crystal & case & functional & remark & result \\
\hline
N substituting for Si, plus added H, near the SiO$_{2}$/Si(001) interface in structural model 3 & distance from interface 1 into the Si: 3.9 Å & DFT-HSE06 & one site in one model; not checked against measurements & passivation energy relative to H$_{2}$ molecules (negative if exothermic) with the Fermi level at Si midgap -0.99 eV \\
reaction Al(C$_{2}$H$_{5}$)$_{3}$* → Al(C$_{2}$H$_{5}$)$_{2}$* + C$_{2}$H$_{5}$* on Al/Ni-terminated NiAl(110) precovered with 2.4 acac per nm² & 1.64 nm² cell, acac: acetylacetonate & RPBE//rev-vdW-DF2 & it binds differently on the clean surface; the clean surface's cell may differ in width & change in apparent activation energy relative to the clean surface, both measured from the gas phase 2.31 eV \\